Computed values

ZrSeTe, 2D sheet, under -2% of biaxial strain in its plane by LDA -> average DOS within approximately ±0.4 eV of the Fermi level 0.283 states/eV per atom
AlGa3N2P2 (P3m1) by PBE -> average DOS within approximately ±0.4 eV of the Fermi level 0.077 states/eV per atom